DFT results

[RPA@r2SCAN] carbon dioxide phase I: ΔE (vs. Cmce phase) = -9.78 meV per atom